Calculated properties

- monoclinic BeSe (beryllium selenide) (P2/m): r2SCANh net magnetic moment μ 0.0 μB per atom
- orthorhombic Zn3Ti2O7 (zinc titanium oxide) (Cmc2_1): DFT-r2SCAN net magnetic moment μ 0.0 μB per atom
- rhombohedral F2 Hf1 N8 Y8 (R3m): r2SCAN+rVV10 net magnetic moment μ 0.0 μB per atom
- CaPtSc6I12 (R-3): r2SCAN+rVV10 net magnetic moment μ 0.0 μB per atom
- orthorhombic TaSe2 (tantalum selenide) (Ama2): r2SCAN+rVV10 net magnetic moment μ 0.0 μB per atom
- Pd2CuHg2 (Cmmm): DFT-r2SCAN net magnetic moment μ 0.0 μB per atom
- monoclinic O6 Sb1 W1 Y1 (P2/c): DFT-r2SCAN net magnetic moment μ 0.0 μB per atom
- trigonal As1 Ge1 Si3 (P-3m1): r2SCAN+D4 net magnetic moment μ 0.0 μB per atom
- monoclinic CuMn2CrO6 (copper manganese chromium oxide) (C2/m): DFT-r2SCAN net magnetic moment μ 0.0 μB per atom
- orthorhombic B2 Be8 Cl5 F17 (Pmm2): DFT-r2SCAN net magnetic moment μ 0.0 μB per atom
- hexagonal LaCuGe (lanthanum copper germanide) (P-6m2): DFT-r2SCAN net magnetic moment μ 0.0 μB per atom
- tetragonal WMo2C3 (tungsten molybdenum carbide) (P4/mmm): DFT-r2SCAN net magnetic moment μ 0.0 μB per atom